First-principles data

formula  system  method  result
gaseous Ir(SiH3)(CO)4⁺  doublet, cation of: tetracarbonyl(silyl)iridium  ωB97X-D3(BJ)  r(Ir-Si) 2.447 angstrom; centre-to-ligand Ir–C distance 1.968 angstrom; minimum C-Ir-C angle 90 degrees; largest C–Ir–C bond angle 179 degrees; minimum bond angle θ(C–Ir–Si) 90 degrees; widest C–Ir–Si angle 95 degrees
reaction Ir(CH2CHCH2)(CO)3(g) + SiH4(g) → Ir(SiH3)(CO)3(g) + CH3CHCH2(g)  -  ωB97X-D3(BJ)  Ir-Si bond length in the first product (bond formed by the reaction) 2.44 angstrom; Mayer bond order (MBO) of the newly formed Ir–Si bond in the first product 0.73; net atomic charge of Ir in the first product by Hirshfeld partitioning -0.10 e; r_H–C (new bond in product 2) 1.10 angstrom; MBO of the newly formed H–C bond in product 2 0.96
gas-phase silylation Ir(acac)(cod) + Si2H6 → Ir(SiH3)(cod) + SiH3OC(CH3)(CHC(CH3)(O))  acac: acetylacetonate, cod: 1,5-cyclooctadiene  ωB97X-D3(BJ)  Ir-Si bond length in the first product (bond formed by the reaction) 2.38 angstrom; Mayer bond order (MBO) of the newly formed Ir–Si bond in the first product 0.93; net atomic charge of Ir in the first product by Hirshfeld partitioning 0.15 e
gaseous Ir(SiH3)(CO)4⁻  doublet, anion of: tetracarbonyl(silyl)iridium  ωB97X-D3(BJ)  r(Ir-Si) 2.399 angstrom; min. Ir-C distance (centre to ligand) 1.909 angstrom; longest Ir–C distance from the central atom to a ligand 2.199 angstrom; minimum C-Ir-C angle 90 degrees; largest C–Ir–C bond angle 121 degrees; minimum bond angle θ(C–Ir–Si) 88 degrees
reaction Ir(CH2CHCH2)(CO)3(g) + Si2H6(g) → Ir(SiH3)(CO)3(g) + SiH3CH2CHCH2(g)  -  ωB97X-D3(BJ)  Ir-Si bond length in the first product (bond formed by the reaction) 2.44 angstrom; Mayer bond order (MBO) of the newly formed Ir–Si bond in the first product 0.73; net atomic charge of Ir in the first product by Hirshfeld partitioning -0.10 e; r_Si–C (new bond in product 2) 1.88 angstrom; MBO of the newly formed Si–C bond in product 2 1.03; Hirshfeld charge of the silicon atom in the second product 0.31 e
gaseous Ir(SiH3)(CO)⁻  doublet, anion of: carbonyl(silyl)iridium  ωB97X-D3(BJ)  r(Ir-Si) 2.466 angstrom; r(Ir-C) 1.841 angstrom; C-Ir-Si bond angle 179 degrees